Computed values

Compound; Symmetry; Case; Theory; Remark; ΔE_b for hole capture, q = -1 (classical, from potential energy curves along the configuration coordinate) [eV]; ΔE_b for h⁺ capture (Marcus), initial charge state -1 [eV]
monoclinic HfO2; P2_1/c; sodium at the hafnium position (Na_{Hf}), total magnetic moment 1 μB for q = 0 and 0 μB for q = -1, metastable configuration at q = 0; DD-r2SCAN; "the host also self-traps holes; from an extrapolated curve; such barriers missed their lab check, and real ones can be far lower"; 0.00; 0.00